compound & symmetry & system & functional & result \\
\hline
rhombohedral Bi2Te3 & R-3m & Fe on Bi's site & r²SCAN+rVV10 & closest iron–tellurium distance, charge state 0 2.70 Å; off-center displacement of Fe (charge state 0) 0.21 Å; closest iron–tellurium distance, charge state -1 2.79 Å; off-center displacement of Fe (charge state -1) 0.15 Å \\
tellurantimony (Sb2Te3) & - & Fe interstitial defect & r²SCAN+rVV10 & closest iron–tellurium distance, charge state +2 2.74 Å; closest iron–tellurium distance, charge state +1 2.76 Å; closest iron–tellurium distance, charge state 0 2.43 Å \\